Simulation summary

adlayer of hfac on Ir(100), 1.86 nm² cell, hfac: hexafluoroacetylacetonate / RPBE//rev-vdW-DF2 (remark: not checked against measurements; a forced packing, past saturation) / mean formation energy per adsorbate (3.2 per nm², against H2O(g), CH4(g), HF(g) and H2(g)): 12.70 eV / mean formation energy per adsorbate (3.8 per nm², against H2O(g), CH4(g), HF(g) and H2(g)): 13.74 eV
gas-phase formation of Mo(CH$_{3}$CH$_{2}$O)F$_{5}$ and HF from MoF$_{6}$ and CH$_{3}$CH$_{2}$OH by protonolysis / transition-state theory with Eckart tunneling on ωB97M-V//ωB97X-D3(BJ) (remark: this method missed its lab check on rates) / log10 of the reaction probability per collision (100 °C, high-pressure limit): -11.1 / log10 of the reaction probability per collision (200 °C, high-pressure limit): -9.9 / log10 of the reaction probability per collision (300 °C, high-pressure limit): -9.1 / log10 of the reaction probability per collision (400 °C, high-pressure limit): -8.6
AlN (aluminum nitride), interstitial N (N$_\text{i}$), net spin 1 μB at charge +2 and 2 μB at charge +1 / DFT-HSE06 (remark: such barriers missed their lab check, and real ones can be far lower) / classical capture barrier from the configuration-coordinate curves (hole capture at charge +1): 0.08 eV / Marcus capture barrier (hole capture at charge +1): 0.11 eV
P at the Σ11 symmetric tilt grain boundary of bcc Mo with boundary plane (113) and tilt axis [1$\bar{1}$0], one solute atom per 0.99 nm² / RPBE (remark: the same calculation in r2SCAN missed its lab check) / segregation energy from a substitutional site in bulk Mo (negative if bound) (most stable site): -2.02 eV
the aqueous cleavage of the Si-O bond of Si(OH)3-OSi(OSiH3)3 (a cluster model of SiO2) by HF with H3O⁺, 3 further explicit waters, etchant at 1 mol/L, its parts already together, associative path / LC-ωPBE-D3(BJ)/SMD//B3LYP-D4 (remark: this method missed its lab check; the change with temperature is unreliable) / log10 of the Eyring rate per bond in s⁻¹ (80 °C, 1 mol/L of preassociated etchant): 1.3
near-interface oxygen interstitial in SiO$_{2}$/4H-SiC(11$\bar{2}$0), 1.4 Å into the 4H-SiC from interface 1, bonded to 2 Si at charge +2, bonded to 3 Si at charge -2 / DFT-HSE06 (remark: one site in one model; its rebonding leaves an atom further out short of a bond; the defect moves or rebonds away from this site) / net spin moment (charge state +1): 1 μB / length of the O atom's shortest bond, to Si (charge state +1): 1.603 Å / intrinsic atomic orbital (IAO) charge of the O atom (charge state +1): -0.92 e / largest Hirshfeld spin of one atom, on C (charge state +1): 0.54 μB
β-gallium oxide (space group C2/m), pair made of Si substituting for Ga and Zn substituting for Ga (SiGa–ZnGa), charge 0, on the Ga site with 4 O at 1.84 to 1.87 Å, atom: Si with 4 O at 1.62 to 1.67 Å, part of the defect / r2SCAN ΔSCF (remark: such values missed their lab check; the frozen core may make Si's shifts 10 to 20% too large) / core-level Si 2p binding-energy shift (relative to Si on Ga's site at charge +1): -0.52 eV / initial-state part of the Si 2p shift (relative to Si on Ga's site at charge +1): -0.52 eV / final-state (screening) part of the Si 2p shift (relative to Si on Ga's site at charge +1): 0.00 eV
gaseous InMe2(OCH2CF3), name: dimethyl(2,2,2-trifluoroethoxo)indium / binary-encounter-Bethe (BEB) theory on G0W0 levels//ωB97X-D3(BJ) (remark: not checked against measurements) / total electron-impact ionization cross section at 70 eV: 19.3 Å² / total electron-impact ionization cross section at 100 eV: 19.7 Å² / total electron-impact ionization cross section at 200 eV: 16.8 Å² / total electron-impact ionization cross section at 500 eV: 10.6 Å² / total electron-impact ionization cross section at 1000 eV: 6.61 Å²
unsupported ($\bar{1}$11) nanosheet comprising 6 cationic layers of m-HfO$_{2}$ (P21/c), with 2 H2O taken up on each face, doped with 2 Gd for Hf and 1 O vacancy per 44 Å² cell, dopants in the middle layers / r2SCAN+rVV10 (remark: not checked against measurements; sensitive to the arrangement of H; the k-mesh can miss a band edge; 4f levels left out) / ionisation energy (face with the higher vacuum level): 6.58 eV / ionisation energy (face with the lower vacuum level): 6.02 eV / electron affinity (face with the higher vacuum level): 2.60 eV / electron affinity (face with the lower vacuum level): 2.03 eV / theoretical band gap (counting any surface states): 3.99 eV
SiOCN (amorphous, 11 at% H, model formula Si$_{40}$O$_{40}$N$_{18}$C$_{10}$H$_{14}$), reaction Si-C + CH3OH → Si-OCH3 + H-C of one molecule with one Si-C bond, at one 1.98 Å bond picked for a low transition state and for a low product, with the attacked Si bonded to 2 O, 1 N and 1 C, and the leaving C to 2 H and 2 Si at angles of 97°, 109° and 140° to the bond / PBE0-D3(BJ) on r2SCAN+rVV10 geometries (remark: barely checked against measurements; the glass is a bond-switching model; probably about 0.2 eV too low, to judge by coupled cluster on molecules) / transition-state energy (relative to the free gas and the empty glass): 0.40 eV / activation barrier (from the molecule's lowest state beside the bond): 0.12 eV
TiF$_{4}$(ads) → TiF$_{3}$(ads) + F(ads) on TiSi$_{2}$(111) (C54 phase, Si termination, I precoverage 5.9 nm⁻²), 1.36 nm² cell / rev-vdW-DF2 (remark: this method missed its lab check on clean surfaces' barriers; the layer has a lower arrangement that the search missed; the surface itself rearranges; a lower path, on which other bonds change too, may exist; DFT didn't follow the whole path) / activation barrier from the adsorbed reactant: 1.83 eV / energy of the transition state relative to the gas-phase reactant: 1.56 eV / energy of the transition state less that on the clean surface, both relative to the gas: 1.61 eV
(100) LiF, ligand transfer F* + SiCl(CH3)3 → Cl* + SiF(CH3)3, which hands Cl to a top Li atom (originally bonded to 5 F), 1.18 nm² cell / transition-state theory on r2SCAN+rVV10 (remark: this method missed its lab check on barriers; the products lie above the transition state) / log10 of the rate constant of crossing the barrier in s⁻¹ (from the adsorbed state, 150 °C): -3.2 / log10 of the rate constant of crossing the barrier in s⁻¹ (from the adsorbed state, 250 °C): -0.2 / log10 of the rate constant of crossing the barrier in s⁻¹ (from the adsorbed state, 350 °C): 1.9
gas-phase dissociative electron attachment e⁻ + V(NtBu)Cl3 → VCl3 + NtBu⁻ / B2GP-PLYP-D3(BJ)//ωB97X-D3(BJ) (remark: not checked against measurements; the double hybrid and the other functionals disagree) / thermochemical threshold energy at 0 K: 4.99 eV
a-HfO$_{2}$ on a-Al$_{2}$O$_{3}$, O atom (bonded to 4 Hf at 2.06 to 2.50 Å; 2.6 Å from the defect's centre; 4.3 Å into the amorphous HfO2 from the interface) at an O vacancy (charge 0; 5.1 Å into the amorphous HfO2 from the interface) in a stack / r2SCAN ΔSCF on HSE06 geometries (remark: atoms' shifts narrowly missed their lab check; one small model of the interface) / core-level O 1s binding-energy shift (relative to the mean line inside the amorphous HfO2 without the defect): -0.08 eV
β-Si$_{3}$N$_{4}$(0001) with OH and NH coverages of 6.0 and 6.0 nm⁻², band of the bend of NH bonded to two Si (mixed with the antisymmetric Si-N stretch of NH bonded to two Si; one mode per cell) at the reacting site after the step O-H* + Hf(NMe2)4 → O-Hf(NMe2)3* + HNMe2, 1.5 nm² cell / DFT-PBEsol (remark: such values missed their lab check in r2SCAN+rVV10; the product may have lower forms) / harmonic wavenumber: 1132 cm-1
trigonal Pd$_{2}$Al$_{3}$ (space group P$\bar{3}$m1), freestanding 1.48 nm (11$\bar{2}$0) film, 7 atomic layers, 300 K, current along [1-100] / PBEsol + non-self-consistent spin-orbit coupling on rescaled r2SCAN geometries (remark: not checked against measurements) / ballistic conductance per width (Fermi level shifted by -0.2 eV): 9.19 G₀/nm / ballistic conductance per width (Fermi level shifted by -0.1 eV): 9.49 G₀/nm / ballistic conductance per width (Fermi level shifted by +0.1 eV): 9.03 G₀/nm / ballistic conductance per width (Fermi level shifted by +0.2 eV): 9.26 G₀/nm
a-GaZnO (Ga:Zn = 1:2), O atom (neighbours Ga at 1.85 Å (which has 4 O), Ga at 1.92 Å (4 O), Ga at 2.00 Å (4 O); 2.51 Å from the defect) at interstitial H (charge -1; as H on metal; nearest metals Zn at 1.7 Å, Ga at 1.8 Å, Ga at 2.7 Å, Zn at 2.8 Å and Zn at 3.0 Å) / HSE06 on r2SCAN geometries (remark: such values missed their lab check; a learned potential made the glass; usually not the lowest form at this charge; includes a lasting rearrangement of the glass) / quadrupole coupling C_Q of ¹⁷O: 5.79 MHz / field-gradient asymmetry η: 0.19
OH/H-terminated Ge(100)-(2×1) (one of each per dimer, all OH on the same side of the dimer row), W atom (in F5W; bonded to 5 F, and to O of the surface) of the adsorbed product of the step O-H* + WF6 → O-WF5* + HF, coverage 0.78 per nm² / r2SCAN ΔSCF on r2SCAN+rVV10 geometries (remark: not checked against measurements; the product may have lower forms; less sure for a transition metal in a compound) / initial-state part of the W 4f7/2 shift (relative to W bonded to 6 F in gaseous WF6): -1.67 eV
As on Ga's site with added H near the interface of Al2O3 on cation-terminated In0.5Ga0.5As(001), 3.1 Å into the In0.5Ga0.5As from interface 1, the upper cation-terminated (001) face of In0.5Ga0.5As against Al2O3 / TASK (remark: one site in one model; a metastable level in HSE06; its depth differs with its charge; the same calculation in HSE06 missed its lab check) / transition level above valence band of In0.5Ga0.5As (0/-1): 0.73 eV
ordered Hf$_{0.5}$Zr$_{0.5}$O$_{2}$ (space group Pc), pair made of Sc substituting for Hf and an O vacancy (ScHf–VO), polar orthorhombic phase, Hf and Zr in alternate (001) planes, charge 0, spin 1/2, on the O site with 2 Hf and 1 Zr at a mean 2.11 Å, about C1 symmetry, nucleus: Zr with 7 O at 2.04 to 2.28 Å, 3.54 Å from the atom with the most spin / r2SCAN on HSE06 geometries (remark: the isotropic part lacks core polarization; in a test radical the isotropic part was over 25% off the all-electron value) / axial ⁹¹Zr hyperfine coupling b (A∥ = a + 2b): -0.55 MHz
a-GaZnO (Ga:Zn = 1:5), O atom (neighbours Zn at 1.95 Å (which has 4 O), Zn at 1.97 Å (4 O), Zn at 1.97 Å (4 O), Zn at 2.00 Å (4 O)), defect-free, quenched sample 2, 1 eV broadening, energy scale calibrated to ZnO's measured peak / r2SCAN with a full core hole (remark: such values missed their lab check; a learned potential made the glass) / onset of the O K-edge absorption (where the cross-section reaches 0.25 Mb): 532.43 eV / centroid of the O K-edge absorption (over 528 to 548 eV): 538.43 eV / peak energy of the O K-edge absorption (1st of 2 peaks): 535.2 eV / peak energy of the O K-edge absorption (2nd of 2 peaks): 540.5 eV
rutile tin dioxide, Y substituting for Sn (YSn), charge +1, spin 1, about C2v symmetry, nucleus: O with 2 Sn at 2.04 Å and 1 Y at 2.18 Å, 3.01 Å from the atom with the most spin, mean of 2 alike / PBEsol on HSE06 geometries (remark: not a gapped ground state in this method) / isotropic ¹⁷O hyperfine coupling a: -1.02 MHz / axial ¹⁷O hyperfine coupling b (A∥ = a + 2b): -2.66 MHz / net spin on the atom (in its Voronoi cell): 0.044 electrons
film of HfO$_{2}$ on SiO$_{2}$-covered Si(001), O atom (bonded to 3 Hf at 2.01 to 2.21 Å; 0.3 Å from the defect's centre; 3.2 Å into the amorphous HfO2 from the SiO2/HfO2 interface nearest the channel's upper face) at an O vacancy (charge +2; 3.5 Å into the amorphous HfO2 from the SiO2/HfO2 interface nearest the channel's upper face) in a stack / PBEsol ΔSCF on HSE06 geometries (remark: atoms' shifts narrowly missed their lab check; one small model of the interface; atoms move off their sites; the defect has rebonded away from its first site; a final state kept from drawing electrons into an empty level; without the defect, a final state kept from drawing electrons into an empty level) / core-level O 1s binding-energy shift (relative to the same atom without the defect): 0.80 eV / initial-state part of the O 1s shift (relative to the same atom without the defect): 0.71 eV / final-state (screening) part of the O 1s shift (relative to the same atom without the defect): 0.09 eV
reaction Ru(dmbd)(CO)3* → Ru(dmbd)(CO)2* + CO* on Ru(0001) precovered with 3.8 CO per nm², 1.59 nm² cell, dmbd: 2,3-dimethylbutadiene / rev-vdW-DF2 (remark: this method missed its lab check on clean surfaces' barriers; the clean surface's value is doubtful) / energy of the transition state less that on the clean surface, both relative to the gas: 0.02 eV
(110) MgF$_{2}$, reaction Mg(CH3COO)* + F* + CH3COOH(g) → Mg(CH3COO)2* + HF(g) at a top Mg atom (originally bonded to 5 F), 1.58 nm² cell / HSE06-D3(BJ)//r2SCAN+rVV10 (remark: not checked against measurements; a state may be metastable) / reaction energy of the ligand's uptake: 0.12 eV
a-InZnO (In:Zn = 2:1), O atom (bonded to 2 In and 2 Zn; to 2 In and 1 Zn without the defect; 1.58 Å from the defect) at an O vacancy (charge +2; the missing O was bonded to 2 In and 1 Zn; nearest metals Zn at 1.5 Å, In at 2.1 Å, Zn at 2.7 Å, In at 2.9 Å and Zn at 3.1 Å) / DFT-r2SCAN (remark: not checked against measurements; a learned potential made the glass; without the cell's charged background, about 0.2 eV higher per unit of positive charge; with the core hole its sign may differ) / initial-state O 1s binding-energy shift (relative to its element's mean in the defect-free film): -0.22 eV / initial-state O 1s binding-energy shift (relative to the same atom without the defect): -0.06 eV
solid C9H18N3O6Sb (SMILES CN(C)C(=O)[O][Sb]([O]C(=O)N(C)C)[O]C(=O)N(C)C), molecular crystal, space group P21/c, 4 formula units per primitive cell / rev-vdW-DF2 (remark: this method missed its lab check on differences between like compounds) / change in zero-point energy on sublimation: -6.6 kJ/mol
monoclinic Hf$_{0.5}$Zr$_{0.5}$O$_{2}$ (P21/c) alloyed with Ga and P at 9.38% and 9.38% of the metal sites, respectively, stress-free, one quasi-random Hf13Zr13Ga3P3O64 cell / DFT-HSE06 / mean static permittivity (at fixed strain): 18.1 / lowest principal static permittivity (at fixed strain): 15.5 / middle principal static permittivity (at fixed strain): 17.1 / highest principal static permittivity (at fixed strain): 21.8
monoclinic hafnium oxide, pair made of Sc substituting for Hf and Ta substituting for Hf (ScHf–TaHf), charge -1, spin 1/2, about C1 symmetry, nucleus: Ta with 7 O at 2.01 to 2.24 Å, part of the defect and with the most spin / DFT-HSE06 / net spin on the atom (in its Voronoi cell): 0.684 electrons / net s spin on the atom (in its PAW sphere): 0.080 electrons / net p spin on the atom (in its PAW sphere): 0.001 electrons / net d spin on the atom (in its PAW sphere): 0.679 electrons / net f spin on the atom (in its PAW sphere): 0.001 electrons
gas-phase dissociative electron attachment e⁻ + NiF(iPr-amd) → NiF + iPr-amd⁻, iPr-amd: N,N'-diisopropylacetamidinato / ωB97M-V//ωB97X-D3(BJ) (remark: not checked against measurements) / thermochemical threshold energy at 0 K: 1.95 eV
hexagonal Os (osmium) (space group P6$_{3}$/mmc), C interstitial (C$_\text{i}$), under 1 bar each of CH4 and H2, if no compound forms / r2SCAN+rVV10 on rescaled r2SCAN geometries (remark: the same calculation in r2SCAN missed its lab check on heats of solution) / log10 of the solubility in C atoms per host atom (100 °C): -49.5 / log10 of the solubility in C atoms per host atom (400 °C): -25.2 / log10 of the solubility in C atoms per host atom (800 °C): -13.7
monoclinic ZrO2 (space group P21/c), Y on Zr's site, net spin 1 μB at charge 0 and 0 μB at charge -1 / DFT-HSE06 (remark: the same atoms are lower as another defect; such barriers missed their lab check, and real ones can be far lower) / classical capture barrier from the configuration-coordinate curves (electron capture at charge 0): 2.50 eV